Calculated properties

## CoRh5Zn4 (P4/mmm)
r2SCAN meta-GGA results
enthalpy of formation: -0.3 eV per atom

## SrPdAl3 (No. 63)
r2SCAN meta-GGA results
ε1 at 633 nm: -7.5
imaginary relative permittivity (2nk) at 633 nm: 17

## LaPoF (No. 194)
r2SCAN meta-GGA results
La 5d orbital occupancy per atom: 1.3
barycentre of the filled part of the La 5d band referenced to the valence band edge Ev: -2.96 eV
La 4f orbital occupancy per atom: 0.2
barycentre of the filled part of the La 4f band referenced to the valence band edge Ev: -2.42 eV
Po 6p orbital occupancy per atom: 4.5
barycentre of the filled part of the Po 6p band referenced to the valence band edge Ev: -1.78 eV

## CsRbCdBr4 (No. 11)
r2SCAN+rVV10 shifted to the HSE06 gap results
long-wavelength limit of the optical refractive index n∞: 1.74
high-frequency dielectric constant: 3.01
n(589 nm): 1.77
static electronic birefringence: 0.019
birefringence at 589 nm: 0.021
Abbe number (νd): 30

## Ca3AgGa3Si2 (No. 189)
r2SCAN meta-GGA results
ε1 at 633 nm: 8.1
imaginary relative permittivity (2nk) at 633 nm: 35

## EuPdSn (No. 62)
HSE06 hybrid DFT results
computed band-gap energy: 0.0 eV

## Ga2O(PO4) (No. 2)
r2SCAN meta-GGA results
C11: 247 GPa
C12: 73.8 GPa
C13: 90.6 GPa
C22: 200 GPa
C23: 60.0 GPa
C33: 251 GPa

## HfZr2PdCu2Al3 (Amm2)
r2SCAN meta-GGA results
reflectivity (450 nm): 51 %
reflectivity (550 nm): 52 %
reflectivity (633 nm): 53 %
reflectivity (650 nm): 54 %

## ZrTiNb4 (P2/m)
r2SCAN meta-GGA results
zirconium 4d density of states at the Fermi energy per eV per zirconium atom: 1.04
titanium 3d density of states at the Fermi energy per eV per titanium atom: 1.54
niobium 4d density of states at the Fermi energy per eV per niobium atom: 1.02

## Ti4Cr2In5 (No. 10)
r2SCAN meta-GGA results
mean Bader atomic volume of titanium: 12.8 Å3
mean Bader atomic volume of chromium: 17.6 Å3
mean Bader atomic volume of indium: 24.6 Å3

## Ti2Co5AlB2 (No. 127)
r2SCAN meta-GGA results
B 2p orbital occupancy per atom: 2.7
DOS-weighted average of E − EF over occupied B 2p states: -4.68 eV

## Fe2Co13 (No. 2)
r2SCAN meta-GGA results
total magnetic moment per atom: 2.0 μB/atom

## CaZrZn2 (No. 123)
r2SCAN meta-GGA results
enthalpy of formation: -0.2 eV per atom

## LaZn3Al (No. 107)
r2SCAN meta-GGA results
atomic volume: 20 Å^3/atom

## C11H17ClO2 (No. 2)
r2SCAN+rVV10 results
Cl 3p orbital occupancy per atom: 5.1
barycentre of the filled part of the Cl 3p band referenced to the valence band edge Ev: -3.01 eV

## C6I2F4 (P21/c)
r2SCAN+rVV10 shifted to the HSE06 gap results
RI at 589 nm (vibration direction 43° from a): 1.71
RI at 589 nm (along b): 1.91
RI at 589 nm (38° from the c axis): 2.12

## FePdPt (C2/c)
HSE06 hybrid DFT results
computed band-gap energy: 0.0 eV

## Ba3Bi2WO9 (No. 165)
r2SCAN meta-GGA results
electron effective mass m*: 1.80 m₀

## LaYV2O8 (No. 119)
r2SCAN shifted to the HSE06 gap results
E_onset (direct absorption, α = 1/μm): 4.80 eV
computed E_onset − Eg: 0.27 eV
E_onset (direct absorption, α = 10/μm): 5.19 eV
589 nm absorption coefficient due to k-conserving transitions: 0.00 per μm
maximum theoretical PV efficiency for a 0.5-micrometer-thick absorber (direct absorption only): 0.0 %

## RhAu4Zn5 (P4/mmm)
r2SCAN meta-GGA results
mean imaginary dielectric constant ε₂ due to interband transitions at wavelengths of 800 to 2500 nm: 45

## BaPdAgGe2 (No. 119)
r2SCAN meta-GGA results
σ_abs/V for a small spherical nanoparticle in water at λ = 400–700 nm: 24 μm²/μm³
σ_abs/V for a small spherical nanoparticle in water at λ = 700–1350 nm: 8.2 μm²/μm³

## Hf3Ga2Al2 (No. 71)
r2SCAN meta-GGA results
plasma frequency ωp: 4.32 eV
√⟨v_F²⟩: 6.71 ×10⁵ m/s
resistivity–mean free path product (ρλ): 18.0 ×10⁻¹⁶ Ω m²
smallest principal plasma frequency: 2.40 eV
ωp,max: 6.53 eV
product of bulk resistivity and mean free path (ρ0λ) along the optimal axis: 8.12 ×10⁻¹⁶ Ω m²

## La8Sb4AsSe3 (R-3m)
r2SCAN+rVV10 results
DOS-weighted average of E − EF over occupied Sb 5p states: -2.28 eV
As 4s orbital occupancy per atom: 1.5
DOS-weighted average of E − EF over occupied As 4s states: -10.55 eV
As 4p orbital occupancy per atom: 3.8
DOS-weighted average of E − EF over occupied As 4p states: -2.59 eV
Se 4p orbital occupancy per atom: 4.5

## K2NiCl2F2 (C2/m)
r2SCAN+U results
electron effective mass m*: 5.70 m₀